Computed values

Formula & System & Functional & Remark & Result \\
\hline
dissociation of adsorbed HCOOH into adsorbed COOH and H on CH2CHCHCH2-precovered Ru(0001) (2.0 CH2CHCHCH2 per nm²) & 1.02 nm² cell & rev-vdW-DF2 & - & C–H distance in the transition state, breaking bond 1.43 Å; absolute value of the transition-state imaginary frequency, frozen slab 537 1/cm; net Bader charge of the adsorbate at the transition state -0.64 e; ZPVE correction to the forward barrier height -0.12 eV \\
OH-terminated α-cristobalite SiO2(101) with 4.9 single Si-OH groups per nm² & band of the bend of CH bonded to two C and Hf (mixed with the C-C stretch of CH bonded to two C and Hf; the 3rd highest in wavenumber of 6 such; 4 modes per cell) at the reacting site after the step O-H* + HfCp2Me2 → O-Hf(C5H5)2Me* + CH4, 1.6 nm² cell & PBEsol & not checked against measurements; the product may have lower forms & infrared intensity I⊥ (per cell, field perpendicular to the surface plane) 11 km/mol \\
amorphous oxide of In and Ga in the atomic ratio 1:5 & O atom (bonded to 3 Ga at 1.87 to 1.99 Å), defect-free, quenched sample 5 & r²SCAN & such values missed their lab check; a learned potential made the glass & ¹⁷O quadrupole coupling constant (C_Q) 4.97 MHz; η (EFG) 0.62 \\
monoclinic ZrO2(-111) hydroxylated to 4.5 bridged OH groups/nm² & C atom (in C2H6Ga; bonded to 3 H and Ga; one of 2 alike) of the adsorbed product of the step O-H* + GaMe3 → O-GaMe2* + CH4, coverage 0.75 per nm² & r²SCAN on r²SCAN+rVV10 geometries & the product may have lower forms & Bader atomic charge q(C) in the electronic ground state -0.49 e; final-state Bader charge of C, including the core-hole charge -1.24 e; change in adsorbate Bader electron population from the ground state to the core-hole state (overestimates electron transfer) 0.17; range of initial-state C 1s core-level shifts among like atoms (max − min) 0.06 eV \\